Crystal, Case, Theory, Remark, Result
"step CH3NC(CH2)NCH2* → CH3NC(CH2)N* + CH2* on the θ phase of CuAl2, (101) facet, Al/Cu-terminated", -, harmonic transition-state theory on r2SCAN+rVV10//rev-vdW-DF2, the same calculation in rev-vdW-DF2 missed its lab check on barriers; a lower minimum than the products' lies just after the saddle, log10 of the backward rate constant in site⁻¹ s⁻¹ at 300 °C and unit coverages -0.8
*SiBr2CH3 → *SiBrCH3 + *Br over Mo(110), -, harmonic transition-state theory on optB88-vdW//rev-vdW-DF2, the same calculation in rev-vdW-DF2 missed its lab check on barriers; further bonds break past the saddle, log10 of the backward rate constant in site⁻¹ s⁻¹ at 300 °C and unit coverages -4.2
bond scission of adsorbed SiI3OH that gives SiI3* and OH* on the Si-terminated (110) surface of Mo5Si3, -, harmonic transition-state theory on r2SCAN+rVV10//rev-vdW-DF2, "the same calculation in rev-vdW-DF2 missed its lab check on barriers; the path may rise further; only an estimate, as no saddle converged", log10 of the backward rate constant in site⁻¹ s⁻¹ at 300 °C and unit coverages 2.5; log10 of the reactive sticking probability at 300 °C -0.1
reaction SiF* → F* + Si* on Si-terminated tetragonal WSi2(112) precovered with 12.1 O per nm², 1.24 nm² of surface per periodic cell, harmonic transition-state theory on optB88-vdW//rev-vdW-DF2, "the same calculation in rev-vdW-DF2 missed its lab check on clean surfaces' barriers; the surface itself rearranges; the layer rearranges into a higher form than its reference, and a lower one may exist; may include a further rebuilding of the surface", log10 of the backward rate constant in site⁻¹ s⁻¹ at 300 °C and unit coverages 2.6